Calculated properties

Within r2SCAN+rVV10, La2TeS2 (P-3m1) is found to have a theoretical density of 5.18 g/cc, an energy above the convex hull of competing phases of -23 meV atom⁻¹ and a cohesive energy of 5.77 eV atom⁻¹. LuAgTe2 (P-421m) was studied in r2SCAN+rVV10, where its theoretical density equals 7.91 g/cc, its energy above the convex hull of competing phases equals 4 meV atom⁻¹ and its cohesive energy equals 4.16 eV atom⁻¹. Experiment gives LuAgTe2 (trigonal, CuScS2 type, P3m1) a density of 8.06 g/cm³ (X-ray). IrGeAs (Pmn21) was studied in r2SCAN, where its theoretical density equals 11.03 g/cc, its energy above the convex hull of competing phases equals 6 meV atom⁻¹ and its cohesive energy equals 5.03 eV atom⁻¹. Hg<sub>2</sub>Rh<sub>4</sub>B<sub>3</sub> (Amm2) (no spin) was studied in r2SCAN+rVV10, where its theoretical density equals 11.91 g/cc, its cohesive energy equals 5.11 eV atom⁻¹ and its D(E<sub>F</sub>) equals 0.254 per eV per atom. AlGaPSe (R3m) was studied in optB86b-vdW, where its theoretical density equals 3.77 g/cc. FeLaGe<sub>3</sub> (I4mm) was studied in r2SCAN, where its theoretical density equals 7.13 g/cc, its energy above the convex hull of competing phases equals 32 meV atom⁻¹, its cohesive energy equals 4.49 eV atom⁻¹ and its D(E<sub>F</sub>) equals 0.32 per eV per atom. Within r2SCAN, AlMoB MAB phase (Cmcm) is found to have a theoretical density of 6.41 g/cc, an energy above the convex hull of competing phases of -44 meV atom⁻¹, a cohesive energy of 5.62 eV atom⁻¹ and a D(E<sub>F</sub>) of 0.22 per eV per atom. Experimentally, it has a density of 6.373 g/cm³. Within r2SCAN, Ga<sub>5</sub>Zr<sub>3</sub> (Cmcm) is found to have a theoretical density of 7.28 g/cc, an energy above the convex hull of competing phases of -4 meV atom⁻¹, a cohesive energy of 4.58 eV atom⁻¹ and a D(E<sub>F</sub>) of 0.34 per eV per atom. Within r2SCAN, Sn<sub>2</sub>ZrO<sub>6</sub> (Pbcn) is found to have a theoretical density of 6.48 g/cc, an energy above the convex hull of competing phases of 31 meV atom⁻¹ and a cohesive energy of 5.71 eV atom⁻¹. Pd<sub>3</sub>Ca (P6<sub>3</sub>/mmc) was studied in r2SCAN, where its theoretical density equals 8.62 g/cc, its energy above the convex hull of competing phases equals 86 meV atom⁻¹, its cohesive energy equals 4.08 eV atom⁻¹ and its D(E<sub>F</sub>) equals 0.89 per eV per atom. Within HSE06+D3, Sc<sub>2</sub>CO (I4<sub>1</sub>/amd) is found to have a theoretical density of 4.27 g/cc and an energy above the convex hull of competing phases of -88 meV atom⁻¹. Within r2SCAN+U, NiSrO<sub>3</sub> (C2/m) is found to have a theoretical density of 5.40 g/cc and an energy above the convex hull of competing phases of 12 meV atom⁻¹. Within r2SCAN+rVV10, Ta2O3F4 (Cmcm) is found to have a theoretical density of 6.65 g/cc, an energy above the convex hull of competing phases of 4 meV atom⁻¹ and a cohesive energy of 6.56 eV atom⁻¹. Within PBE, Cu<sub>5</sub>La (Cmcm) is found to have a theoretical density of 7.74 g/cc, an energy above the convex hull of competing phases of 41 meV atom⁻¹, a cohesive energy of 3.76 eV atom⁻¹ and a D(E<sub>F</sub>) of 0.53 per eV per atom. Within r2SCAN+rVV10, ThSnBr6 (R-3) is found to have a theoretical density of 4.93 g/cc and a cohesive energy of 3.83 eV atom⁻¹. ScZnCu<sub>3</sub>S<sub>4</sub> (R3m) was studied in r2SCAN, where its theoretical density equals 4.48 g/cc, its energy above the convex hull of competing phases equals 53 meV atom⁻¹, its cohesive energy equals 4.13 eV atom⁻¹ and its D(E<sub>F</sub>) equals 0.10 per eV per atom. AlTlS<sub>2</sub> (C2/c) was studied in r2SCAN, where its theoretical density equals 4.78 g/cc, its energy above the convex hull of competing phases equals 28 meV atom⁻¹ and its cohesive energy equals 3.92 eV atom⁻¹. Within r2SCAN, ZrCoSn (Pnma) is found to have a theoretical density of 8.03 g/cc, an energy above the convex hull of competing phases of 53 meV atom⁻¹, a cohesive energy of 4.97 eV atom⁻¹ and a D(E<sub>F</sub>) of 0.37 per eV per atom. Cd ZIF with H at position 2 and N at 4 and 5 was studied in PBE-D4, where its theoretical density equals 0.806 g/cc and its diameter of the largest included sphere (D<sub>i</sub>) equals 13.3 angstrom. Within r2SCAN, Tl<sub>3</sub>AsSe<sub>3</sub> (R3m) is found to have a theoretical density of 7.28 g/cc, an energy above the convex hull of competing phases of 7 meV atom⁻¹ and a cohesive energy of 2.77 eV atom⁻¹. Measurements on Tl3AsSe3 (R3m) find a density of 7.83 g/cm³. Within PBE, CeB2 (P6/mmm) is found to have a theoretical density of 7.26 g/cc, an energy above the convex hull of competing phases of 31 meV atom⁻¹, a cohesive energy of 6.12 eV atom⁻¹ and a D(E<sub>F</sub>) of 0.72 per eV per atom. HgBe2F6 (C2/c) was studied in r2SCAN+rVV10, where its theoretical density equals 5.33 g/cc, its energy above the convex hull of competing phases equals 59 meV atom⁻¹ and its cohesive energy equals 4.35 eV atom⁻¹. Within PBE, Ir<sub>6</sub>P (P4/mmm) is found to have a theoretical density of 19.23 g/cc, an energy above the convex hull of competing phases of 136 meV atom⁻¹, a cohesive energy of 6.82 eV atom⁻¹ and a D(E<sub>F</sub>) of 1.01 per eV per atom. Within r2SCAN, Pd<sub>5</sub>Mg<sub>3</sub> (Pbam) is found to have a theoretical density of 8.17 g/cc, an energy above the convex hull of competing phases of 0 meV atom⁻¹, a cohesive energy of 3.83 eV atom⁻¹ and a D(E<sub>F</sub>) of 0.27 per eV per atom. Within r2SCAN, ReW<sub>3</sub>GeAs<sub>5</sub> (Cm) is found to have a theoretical density of 11.39 g/cc, a cohesive energy of 5.06 eV atom⁻¹ and a D(E<sub>F</sub>) of 0.196 per eV per atom. Co<sub>2</sub>BiKO<sub>6</sub> (P312) was studied in r2SCAN, where its theoretical density equals 5.14 g/cc and its cohesive energy equals 4.28 eV atom⁻¹. Within r2SCAN, Pd<sub>9</sub>ZrH (Amm2) (no spin) is found to have a theoretical density of 11.13 g/cc, a cohesive energy of 4.43 eV atom⁻¹ and a D(E<sub>F</sub>) of 0.682 per eV per atom. Na<sub>2</sub>SeO<sub>4</sub> (Fddd) was studied in r2SCAN, where its theoretical density equals 3.26 g/cc, its energy above the convex hull of competing phases equals -135 meV atom⁻¹ and its cohesive energy equals 3.78 eV atom⁻¹. When it is measured, the density is 3.21 g/cm³ (orthorhombic). Within r2SCAN, Pd<sub>3</sub>Hf<sub>2</sub>Mg<sub>3</sub> (P4mm) is found to have a theoretical density of 8.74 g/cc, an energy above the convex hull of competing phases of 0 meV atom⁻¹, a cohesive energy of 4.35 eV atom⁻¹ and a D(E<sub>F</sub>) of 0.47 per eV per atom. ZrCuTe<sub>2</sub> (Pm) was studied in r2SCAN+rVV10, where its theoretical density equals 6.79 g/cc, its cohesive energy equals 4.39 eV atom⁻¹ and its D(E<sub>F</sub>) equals 0.357 per eV per atom. Al<sub>2</sub>Cs<sub>4</sub>O<sub>5</sub> (P-3m1) was studied in r2SCAN, where its theoretical density equals 4.77 g/cc, its energy above the convex hull of competing phases equals 26 meV atom⁻¹ and its cohesive energy equals 4.51 eV atom⁻¹. Within r2SCAN, Sn<sub>2</sub>Cu<sub>7</sub>S<sub>8</sub> (F-43m) is found to have a theoretical density of 4.86 g/cc, an energy above the convex hull of competing phases of 56 meV atom⁻¹, a cohesive energy of 3.73 eV atom⁻¹ and a D(E<sub>F</sub>) of 0.34 per eV per atom.